{"formula": "InGaAl8P8Sb2", "sg": "C2", "xc": "v2-sregTM", "average electron effective mass [m₀]": 0.40}
{"formula": "monoclinic CaAgAuGeS4", "sg": "C2, #5", "xc": "r2SCAN", "average electron effective mass [m₀]": 0.32}
{"formula": "cubic Be2C (diberyllium carbide)", "sg": "Fm-3m, #225", "xc": "HSE06", "average electron effective mass [m₀]": 0.28}
{"formula": "orthorhombic WMoTe4", "sg": "Cmm2, #35", "case": "isolated sheet, 2 monolayers", "xc": "r²SCAN+rVV10", "average electron effective mass [m₀]": 0.41}